CAM-B3LYP predicts that La2TiInO6 (R-3) has a magnetic moment of 0.10 Bohr magnetons per atom. HSE06 gives intermetallic Sr$_2$EuAl (No. 99) a magnetic moment of 1.79 Bohr magnetons per atom. rVV10 predicts that Gd2In2Se5S (Cm) has a magnetic moment of 1.40 Bohr magnetons per atom. SCAN predicts that the lithium cobalt silicide LiCo$_2$Si (No. 225) (on the lattice of MnCo2Si) has a magnetic moment of 0.00 Bohr magnetons per atom. v2-sregTM predicts that TmBi2O4Br (P4/mmm) (-1.5% biaxial strain in the (001) plane) has a magnetic moment of 0.25 Bohr magnetons per atom. r2SCAN gives intermetallic Ti$_4$NbCo (No. 123) (+6.75% shear strain between [001] and [100]) a magnetic moment of 0.07 Bohr magnetons per atom. r2SCAN+rVV10 gives the gold chromium oxide Au$_2$CrO$_2$ (No. 164) a magnetic moment of 0.54 Bohr magnetons per atom. rVV10 predicts that PtNO$_2$F$_6$ (No. 65) has a magnetic moment of 0.10 Bohr magnetons per atom.